{"formula": "a free-standing (001) film of 6 cation layers cut from antipolar orthorhombic (Pbca) ZrO2", "case": "indexed on a 10.1 × 5.3 × 5.1 Å cell, bare, doped with 2 N for O and 1 O vacancy per 53 Å² cell, dopants in the middle layers", "xc": "PBEsol on r2SCAN+rVV10 geometries", "remark": "not checked against measurements; the doped film is only metastable; includes a rearrangement of a face", "solution energy with NH3 consumed and H2O released [eV per N]": 2.758, "absolute difference in vacuum-level step between the doped and undoped films [eV]": 0.69}